Calculated properties

crystal  theory  plasma energy ħω_p (r2SCAN) [eV]  ρ(300 K) for 8 nm × 8 nm wire from r2SCAN [μΩ-cm]  Ziman resistivity ρe-ph at T = 77 K (r²SCAN) [μΩ-cm]  Drude momentum relaxation time at room temperature calculated with r²SCAN [fs]  phonon-limited temperature coefficient of resistivity α (r2SCAN, 300 K) [% per K]  resistivity anisotropy ρ_max/ρ_min (r2SCAN)
cubic Laves phase LaNi2  r²SCAN  3.68  42.6  6.84  11.0  0.345  1.00